Simulation summary

| Compound | Space group | Case | Method | Remark | E<sub>stored</sub> (relaxed defect configuration) [eV] |
|---|---|---|---|---|---|
| gallium nitride (GaN) | P6<sub>3</sub>mc, no. 186 | recoiling N atom, wurtzite lattice, 4 Ga nearest neighbours, simulation cell of 192 atoms at 0 K, initial velocity at roughly 3° to [11-20] and 38° to the direction towards a bonded neighbour, along a line passing 0.2 Å from the N atom 3.2 Å in front, a single 15.7 eV recoil event | RPBE on r2SCAN geometries | not checked against measurements | 7.01 |